First-principles data

* CuGaBr4 (space group P2/m), sheet, 2 layers: HSE06 hybrid DFT calculated band gap 1.63 eV
* Ti2Pt2SiGe (space group P-4m2): DFT (PBE) calculated band gap 0.91 eV
* NbTa (space group Cmmm), (100) surface, 9.8 Å film: DFT (PBEsol) calculated band gap 0.00 eV
* TaW2 (space group P-3m1): revPBE calculated band gap 0.00 eV
* HfTi3Si3Ge (space group Pm): SCAN calculated band gap 0.00 eV
* YInAlN3 (space group Imm2): rSCAN calculated band gap 1.67 eV
* GeSiO4 (001) surface (space group P-421m), t_film = 11.2 Å: PBE+D3 calculated band gap 0.83 eV
* K2NiF4-type Ba2RuO4 (space group I4/mmm), (001) surface, 13.3 Å film: DFT (PBE) calculated band gap 0.00 eV